a near-interfacial O-DB (backed by 2 Hf, H added) in the amorphous HfO2/1L-WSe2 stack (d_int = 1.4 Å (in a-HfO2, from interface #2)) was studied in HISS (remark: one site in one model; a lower structure may be missing; not checked against measurements), where its passivation reaction energy (negative if exothermic) exchanging atoms with H2 molecules (Fermi level at mid-gap of monolayer WSe2) equals -1.13 eV.
Within HSE06 hybrid DFT, O vacancy decorated with 2 H atoms near the amorphous SiO2/amorphous InGaZnO4 interface (d_int = 0.3 Å (in a-SiO2, from interface #1)) (remark: one site in one model; a nearby site is lower; a lower state of another sort isn't counted; the passivant doesn't stay bonded at the defect; its depth differs with its charge; not checked against measurements) is found to have a reaction energy of passivation with H2 as the atomic reservoir, E_F at midgap of amorphous InGaZnO4 (negative if exothermic) of -2.40 eV.
Sn on In's site with added H near the interface of amorphous Al2O3 on bixbyite In2O3(001) (3.7 Å into the bixbyite In2O3 from interface 1) was studied in r2SCAN meta-GGA (remark: one site in one model; not checked against measurements), where its passivation reaction energy with respect to H2 molecules, with the Fermi level at midgap of bixbyite In2O3 (negative = exothermic) equals -0.62 eV.
Sn replacing In, plus added H, near the interface of an amorphous HfO2 layer on amorphous In3GaZn2O8 (d_int = 3.1 Å (in a-In3GaZn2O8, from interface #1)) was studied in r2SCAN meta-GGA (remark: one site in one model; not checked against measurements), where its reaction energy of passivation with H2 as the atomic reservoir, E_F at midgap of amorphous In3GaZn2O8 (negative if exothermic) equals -1.01 eV.
Within HISS, O vacancy decorated with 2 H atoms near the amorphous Al2O3/amorphous InGaZn4O7 interface (d_int = 0.2 Å (in a-Al2O3, from interface #1)) (remark: one site in one model; a nearby site is lower; a lower state of another sort isn't counted; a lower structure may be missing; the passivant doesn't stay bonded at the defect; not checked against measurements) is found to have a reaction energy of passivation with H2 as the atomic reservoir, E_F at midgap of amorphous InGaZn4O7 (negative if exothermic) of -1.72 eV.
Sn on Ga's site with added H near the interface of amorphous Al2O3 on amorphous InGa3Zn2O8 (6.3 Å into the amorphous InGa3Zn2O8 from interface 1) was studied in r2SCAN meta-GGA (remark: one site in one model; includes a wider rearrangement of the stack; its depth differs with its charge; not checked against measurements), where its reaction energy of passivation with H2 as the atomic reservoir, E_F at midgap of amorphous InGa3Zn2O8 (negative if exothermic) equals -1.60 eV.
O vacancy decorated with 2 H atoms near the amorphous Al2O3/amorphous InGaZnO4 interface (d_int = 2.0 Å (in a-Al2O3, from interface #2)) was studied in r2SCAN meta-GGA (remark: one site in one model; a lower structure may be missing; the passivant doesn't stay bonded at the defect; includes a wider rearrangement of the stack; an unsure charge correction; its depth differs with its charge; not checked against measurements), where its reaction energy of passivation with H2 as the atomic reservoir, E_F at midgap of amorphous InGaZnO4 (negative if exothermic) equals -2.10 eV.
a complex of added hydrogen and a trivalent silicon center (back-bonded to three C) near the interface in SiO2-covered 4H-SiC(1-100) (distance 0.4 Å from interface 2 into 4H-SiC) was studied in HISS (remark: one site in one model; a lower structure may be missing; the same calculation in HSE06 missed its lab check), where its reaction energy ΔE for passivation with H2 molecules as the atom reservoir (ΔE < 0 if exothermic, E_F at midgap in 4H-SiC) equals -0.68 eV.
O vacancy with added H near the amorphous Al2O3/amorphous In3GaZn2O8 interface (d_int = 2.6 Å (in a-In3GaZn2O8, from interface #1)) was studied in HISS (remark: one site in one model; the defect moves or rebonds away from this site; a lower structure may be missing; the passivant doesn't stay bonded at the defect; includes a wider rearrangement of the stack; its depth differs with its charge; not checked against measurements), where its reaction energy of passivation with H2 as the atomic reservoir, E_F at midgap of amorphous In3GaZn2O8 (negative if exothermic) equals -2.57 eV.
O vacancy decorated with 2 H atoms near the amorphous HfO2/amorphous InGa3Zn2O8 interface (d_int = 0.1 Å (in a-HfO2, from interface #2)) was studied in r2SCAN meta-GGA (remark: one site in one model; the defect moves or rebonds away from this site; a lower structure may be missing; the passivant doesn't stay bonded at the defect; includes a wider rearrangement of the stack; not checked against measurements), where its reaction energy of passivation with H2 as the atomic reservoir, E_F at midgap of amorphous InGa3Zn2O8 (negative if exothermic) equals -1.88 eV.